Calculated properties

crystal	space group	functional	result	measured
wurtzite AgI	-	r²SCAN	elastic tensor component C44 4.1 GPa; elastic tensor component C66 4.5 GPa	C44 = 3.73 GPa (β, single crystal, 298 K, constant electric field), C66 = 3.99 GPa (wurtzite, 298 K)
antifluorite Li₂Se	Fm-3m	HSE06+D3	computed energy gap 3.7 eV	-